ωB97M-V//ωB97X-D3(BJ) gives the gas-phase dissociation GeCl3(Me-amd)⁻ → GeCl2(Me-amd)⁻ (rearranged) + Cl (Me-amd: N,N'-dimethylacetamidinato) (remark: not checked against measurements) a ΔE_diss(0 K) of 1.90 eV.

ωB97M-V//ωB97X-D3(BJ) predicts that the fragmentation of gaseous ZrCl2Br⁺ to ZrCl2⁺ and a neutral Br atom (remark: not checked against measurements) has a ΔE_diss(0 K) of 3.88 eV.

ωB97M-V//ωB97X-D3(BJ) predicts that loss of Cl⁺ from gas-phase HfCl3⁺ leaving neutral HfCl2 (remark: not checked against measurements) has a ΔE_diss(0 K) of 10.25 eV.

ωB97M-V//ωB97X-D3(BJ) gives the fragmentation of gaseous TiI2⁺ to TiI⁺ and a neutral I atom (remark: not checked against measurements; includes a large, rough spin-orbit shift) a ΔE_diss(0 K) of 2.29 eV.

ωB97M-V//ωB97X-D3(BJ) gives the gas-phase dissociation Ni(MeCp)(OH)⁻ → Ni(MeCp) + OH⁻ (remark: not checked against measurements; the double hybrid and the other functionals disagree) a ΔE_diss(0 K) of 3.32 eV.

ωB97M-V//ωB97X-D3(BJ) predicts that the gas-phase dissociation SnMe2(SiH3)⁺ → SnMe(SiH3) + CH3⁺ (remark: not checked against measurements) has a ΔE_diss(0 K) of 5.14 eV.

ωB97M-V//ωB97X-D3(BJ) predicts that loss of OH⁺ from gaseous IrCl2(OH)⁺ to leave neutral IrCl2 (remark: not checked against measurements) has a ΔE_diss(0 K) of 6.21 eV.

ωB97M-V//ωB97X-D3(BJ) predicts that the gas-phase dissociation MeSH⁺ → SMe + H⁺ (parent molecule: methanethiol) (remark: not checked against measurements) has a ΔE_diss(0 K) of 7.77 eV.

ωB97M-V//ωB97X-D3(BJ) predicts that Mo(CO)2⁻ formation by gas-phase elimination of atomic H from MoH(CO)2⁻ (remark: not checked against measurements; unsure, as CCSD(T) disagrees; a ground state's spin is unsure) has a ΔE_diss(0 K) of 3.28 eV.

ωB97M-V//ωB97X-D3(BJ) predicts that the fragmentation of gaseous OsO4⁺ to OsO3⁺ and a neutral O atom (remark: not checked against measurements; the double hybrid and the other functionals disagree) has a ΔE_diss(0 K) of 3.03 eV.

ωB97M-V//ωB97X-D3(BJ) predicts that the gas-phase dissociation Zn(SiH3)2⁻ → Zn(SiH3)⁻ + SiH3 (remark: not checked against measurements) has a ΔE_diss(0 K) of 2.00 eV.

ωB97M-V//ωB97X-D3(BJ) predicts that HfCl3⁻ formation by gas-phase elimination of atomic H from HfHCl3⁻ (remark: not checked against measurements) has a ΔE_diss(0 K) of 2.94 eV.